Formula	Symmetry	Method	Result
Eu3Pb	Pm-3m	r2SCAN	bulk modulus 28 GPa
HoBi	#225	PBE	density 9.92 g/cm³; energy above competing phases -206 meV/atom; states at Fermi level 0.148 per eV per atom
Te$_{6}$BrCl$_{2}$	#12	r2SCAN+rVV10	density 5.23 g/cm³; energy above competing phases 28 meV/atom; cohesive energy 2.39 eV/atom
Ti$_{3}$NTe	#63	r2SCAN	bulk modulus 132 GPa
BiMnO$_{2}$Br	#99	r2SCAN+rVV10	net moment 0.00 μB/atom
CuMn$_{2}$F$_{6}$	#36	r2SCAN+U	density 4.14 g/cm³
Ba$_{2}$ZnSe$_{3}$	#62	HSEsol	energy of formation -1.84 eV/atom
Cl6 K1 Ti2	P3̄1m, no. 162	rev-vdW-DF2	computed least direct gap 0.16 eV
CsLiF2	Fd-3m	HSE06	computed band gap 7.80 eV
CsCeNi$_{4}$As$_{4}$	#123	r2SCAN	density 6.74 g/cm³; cohesive energy 4.11 eV/atom; states at Fermi level 0.55 per eV per atom
TaMoNi$_{6}$	#25	r2SCAN	net moment 0.00 μB/atom
V$_{8}$O$_{9}$	#2	r2SCAN+U	volume 10.2 Å³/atom